Calculated properties

Crystal & Case & Functional & Remark & Initial-state ΔBE(O 1s) vs. the O mean in the defect-free film [eV] & Initial-state chemical shift of the O 1s XPS binding energy from the same atom's defect-free value [eV] \\
\hline
InGaZnO$_4$ in a low-density amorphous state at 4.75 g/cm³ & O atom (bonded to 1 In and 2 Ga; 2.97 Å from the defect) at an O vacancy (charge 0; the missing O was bonded to 1 In and 2 Zn; nearest metals In at 2.0 Å, Zn at 2.2 Å, Zn at 2.6 Å, Ga at 3.1 Å and Ga at 3.3 Å) & DFT (r2SCAN) & not checked against measurements; a learned potential made the glass; includes a lasting rearrangement of the glass; with the core hole its sign may differ & -0.03 & 0.14 \\